Computed values

r2SCAN shifted to the HSE06 gap run on Li3(N2H4)(BH4)3 in P2_1 finished: refractive index for 589 nm light polarised parallel to the b-axis = 1.55, refractive index n at 27° from [100] (λ = 589 nm) = 1.56, RI at 589 nm (24° from the c axis) = 1.57
r2SCAN+rVV10 run on Ba2AuAt in R-3m finished: real part of the dielectric function at 633 nm = 1.3, imaginary permittivity ε″ at 633 nm = 4.6
r²SCAN run on PdPt3B2 in Pm finished: DOS at the Fermi level (SOC included) = 0.23 per eV per atom
r2SCAN shifted to the HSE06 gap run on YNb3(PO4)6 in R3 finished: zero-frequency electronic refractive index = 1.77, high-frequency dielectric constant = 3.12, optical constant n at 589 nm = 1.81, birefringence in the long-wavelength limit = 0.014, Δn(589 nm) = 0.016, reciprocal dispersive power = 24
r²SCAN run on SrMgIn2 in Pnma finished: shear modulus = 25.8 GPa, elastic modulus (E) = 63.4 GPa, Poisson ratio (ν) = 0.23, mass per unit volume = 5.08 g/cm³, bulk modulus B = 38.9 GPa, universal anisotropic index = 0.23
r2SCAN+rVV10 run on Sr5Bi3Br in P6_3/mcm finished: theoretical band-gap energy = 0.20 eV
r²SCAN run on NaTlPdF6 in P42nm finished: mean atomic volume = 14.7 Å³/atom
r²SCAN run on MnNb4S8 in P63/mmc finished: Mn magnetic moment = 4.08 Bohr magnetons [experiment: Mn0.25NbS2 (alloy): ordered moment 3.4 μB (for Mn, 4.2 K)]
r²SCAN run on Sc6AgZn5 in Cmmm finished: intraband plasma frequency = 3.91 eV, Fermi velocity v_F (rms) = 3.89 ×10⁵ m/s, electrical resistivity times electron MFP = 13.1 ×10⁻¹⁶ Ω m², smallest principal plasma frequency = 3.54 eV, maximum plasma frequency = 4.23 eV, resistivity–mean free path product along the best axis = 11.2 ×10⁻¹⁶ Ω m²
r²SCAN run on Rb2CaHgF6 in Fm-3m finished: splitting of the top two valence bands = 0.00 eV
r2SCAN+rVV10 run on La2MgZnTe5 in Cmc2_1 finished: ∂E_g/∂p = -21.5 meV/GPa, theoretical volume deformation potential of the band gap a_V = 1.13 eV, theoretical volume deformation potential of the minimum direct band gap = 0.84 eV, bulk modulus B = 52.5 GPa
r2SCAN+rVV10 run on RbGdCdSe3 in Cmcm finished: energy above the ground-state hull = 17 meV per atom, atomization energy per atom = 3.99 eV/atom, mass per unit volume = 5.50 g/cm³
r²SCAN run on LuZrSb in I4/mmm finished: σ_abs/V for a small spherical nanoparticle in water at λ = 400–700 nm = 15 μm²/μm³, σ_abs/V for a small spherical nanoparticle in water at λ = 700–1350 nm = 8.2 μm²/μm³
r2SCAN+rVV10 shifted to the HSE06 gap run on NaSbTe2 in R-3m finished: theoretical onset energy in excess of the band gap E_g = 0.35 eV, direct absorption onset at α = 10 μm⁻¹ = 1.65 eV, coefficient of direct absorption for 589 nm light = 31 per μm, photovoltaic efficiency limit of a 0.5 μm film from direct optical transitions = 23.0 %
r²SCAN run on LaCuGaAl2 in Imm2 finished: ρλ product along the least favorable axis = 22.9 ×10⁻¹⁶ Ω m²
r2SCAN+rVV10 run on C20H44N4NiO4P2S4 in P-1 finished: energy above the ground-state hull = 119 meV per atom, atomization energy per atom = 4.25 eV/atom, mass per unit volume = 1.40 g/cm³